Relaxed structures from a DFT study of a neutral Ge atom on C's site in H-covered diamond(110)

They can include metastable forms and reference structures, such as a clean host or a free molecule. Learned potentials proposed many of the starting structures, and made any amorphous part.

A slab (C191GeH48), relaxed in r2SCAN+rVV10 with the first 48 atoms held:
240
Lattice="10.0618 0 0 0 10.6722 0 0 0 22.5" pbc="T T F"
H 0 0.266 6
H 2.515 0.266 6
H 5.031 0.266 6
H 7.546 0.266 6
H 1.258 2.402 6
H 3.773 2.402 6
H 6.289 2.402 6
H 8.804 2.402 6
H 0 3.823 6
H 2.515 3.823 6
H 5.031 3.823 6
H 7.546 3.823 6
H 1.258 5.96 6
H 3.773 5.96 6
H 6.289 5.96 6
H 8.804 5.96 6
H 0 7.381 6
H 2.515 7.381 6
H 5.031 7.381 6
H 7.546 7.381 6
H 1.258 9.517 6
H 3.773 9.517 6
H 6.289 9.517 6
H 8.804 9.517 6
C 0 0.889 6.882
C 2.515 0.889 6.882
C 5.031 0.889 6.882
C 7.546 0.889 6.882
C 1.258 1.779 6.882
C 3.773 1.779 6.882
C 6.289 1.779 6.882
C 8.804 1.779 6.882
C 0 4.447 6.882
C 2.515 4.447 6.882
C 5.031 4.447 6.882
C 7.546 4.447 6.882
C 1.258 5.336 6.882
C 3.773 5.336 6.882
C 6.289 5.336 6.882
C 8.804 5.336 6.882
C 0 8.004 6.882
C 2.515 8.004 6.882
C 5.031 8.004 6.882
C 7.546 8.004 6.882
C 1.258 8.893 6.882
C 3.773 8.893 6.882
C 6.289 8.893 6.882
C 8.804 8.893 6.882
C 1.255 2.667 8.13
C 3.766 2.667 8.131
C 6.296 2.667 8.131
C 8.807 2.667 8.13
C 0 3.555 8.13
C 2.512 3.554 8.13
C 5.031 3.567 8.095
C 7.55 3.554 8.13
C 1.256 6.228 8.129
C 8.806 6.228 8.129
C 3.753 6.254 8.117
C 6.309 6.254 8.117
C 0 7.111 8.13
C 2.507 7.125 8.123
C 5.031 7.123 8.128
C 7.555 7.125 8.123
C 1.254 9.776 8.126
C 3.771 9.78 8.13
C 6.291 9.78 8.13
C 8.808 9.776 8.126
C 0 10.665 8.128
C 2.504 10.655 8.123
C 5.031 10.666 8.131
C 7.557 10.655 8.123
C 5.031 4.575 9.226
C 0 0.881 9.391
C 2.496 0.856 9.376
C 5.031 0.875 9.397
C 7.566 0.856 9.376
C 3.733 1.734 9.383
C 6.329 1.734 9.383
C 1.249 1.77 9.39
C 8.812 1.77 9.39
C 0 4.444 9.394
C 2.51 4.444 9.39
C 7.552 4.444 9.39
C 1.257 5.335 9.394
C 8.805 5.335 9.394
C 3.757 5.375 9.361
C 6.304 5.375 9.361
C 0 7.998 9.395
C 2.513 8.004 9.395
C 5.031 8.006 9.395
C 7.549 8.004 9.395
C 1.254 8.889 9.395
C 3.772 8.892 9.395
C 6.29 8.892 9.395
C 8.807 8.889 9.395
C 3.592 2.533 10.661
C 6.47 2.533 10.661
C 1.228 2.665 10.659
C 8.834 2.665 10.659
C 2.465 3.537 10.661
C 7.597 3.537 10.661
C 0 3.551 10.659
Ge 5.031 3.557 10.672
C 1.258 6.222 10.66
C 3.774 6.235 10.663
C 6.288 6.235 10.663
C 8.803 6.222 10.66
C 0 7.11 10.659
C 2.514 7.116 10.661
C 5.031 7.12 10.662
C 7.548 7.116 10.661
C 1.253 9.773 10.659
C 3.77 9.776 10.66
C 6.292 9.776 10.66
C 8.809 9.773 10.66
C 0 10.666 10.659
C 2.507 10.656 10.66
C 5.031 10.662 10.659
C 7.555 10.656 10.66
C 0 0.881 11.926
C 2.496 0.856 11.944
C 5.031 0.875 11.922
C 7.566 0.856 11.944
C 3.734 1.735 11.94
C 6.328 1.735 11.94
C 1.25 1.769 11.927
C 8.813 1.769 11.927
C 0 4.445 11.923
C 2.51 4.445 11.932
C 7.551 4.445 11.932
C 1.257 5.335 11.925
C 8.805 5.335 11.925
C 0 7.997 11.923
C 2.512 8.004 11.926
C 5.031 8.006 11.927
C 7.55 8.004 11.926
C 1.254 8.888 11.924
C 3.771 8.891 11.924
C 6.29 8.891 11.924
C 8.808 8.888 11.924
C 3.757 5.376 11.97
C 6.305 5.376 11.97
C 5.031 4.576 12.119
C 1.255 2.664 13.186
C 3.766 2.667 13.195
C 6.296 2.667 13.195
C 8.807 2.664 13.186
C 0 3.556 13.185
C 2.512 3.557 13.191
C 7.55 3.557 13.191
C 1.256 6.226 13.189
C 8.806 6.226 13.189
C 3.753 6.254 13.211
C 6.309 6.254 13.211
C 0 7.113 13.187
C 2.506 7.129 13.2
C 5.031 7.127 13.196
C 7.556 7.129 13.2
C 1.252 9.771 13.192
C 3.77 9.777 13.187
C 6.292 9.777 13.187
C 8.81 9.771 13.192
C 0 10.665 13.187
C 2.503 10.655 13.194
C 5.031 10.667 13.185
C 7.559 10.655 13.194
C 5.031 3.575 13.254
C 0 0.889 14.447
C 5.031 0.892 14.447
C 1.256 1.773 14.448
C 8.806 1.773 14.448
C 0 4.449 14.448
C 2.511 0.887 14.451
C 7.55 0.887 14.451
C 3.771 1.773 14.452
C 6.291 1.773 14.452
C 2.513 4.45 14.456
C 5.031 4.45 14.51
C 7.549 4.45 14.456
C 1.257 5.333 14.451
C 3.768 5.339 14.472
C 6.294 5.339 14.472
C 8.805 5.333 14.451
C 0 8.003 14.454
C 2.508 8.014 14.458
C 5.031 8.013 14.456
C 7.554 8.014 14.458
C 1.252 8.889 14.456
C 3.771 8.893 14.453
C 6.291 8.893 14.453
C 8.81 8.889 14.456
C 1.256 2.683 15.68
C 3.769 2.68 15.693
C 6.293 2.68 15.693
C 8.806 2.683 15.68
C 0 3.537 15.678
C 2.512 3.536 15.685
C 5.031 3.533 15.728
C 7.55 3.536 15.685
C 1.256 6.242 15.684
C 8.805 6.242 15.684
C 3.769 6.252 15.697
C 6.293 6.252 15.697
C 0 7.093 15.684
C 2.51 7.102 15.689
C 5.031 7.103 15.69
C 7.552 7.102 15.689
C 1.254 9.802 15.684
C 3.772 9.804 15.682
C 6.29 9.804 15.682
C 8.808 9.802 15.684
C 0 10.657 15.682
C 2.512 10.653 15.684
C 5.031 10.656 15.68
C 7.549 10.653 15.684
H 0 0.585 16.596
H 2.511 0.578 16.599
H 5.031 0.583 16.594
H 7.551 0.578 16.599
H 1.253 2.086 16.595
H 3.753 2.074 16.602
H 6.309 2.074 16.602
H 8.809 2.086 16.595
H 0 4.134 16.594
H 2.509 4.132 16.602
H 7.553 4.132 16.602
H 1.257 5.644 16.598
H 8.804 5.644 16.598
H 3.77 5.658 16.616
H 6.292 5.658 16.616
H 0 7.691 16.599
H 2.501 7.7 16.605
H 5.031 7.704 16.603
H 7.561 7.7 16.604
H 1.252 9.207 16.601
H 3.774 9.206 16.597
H 6.288 9.206 16.597
H 8.81 9.207 16.601
H 5.031 4.099 16.665
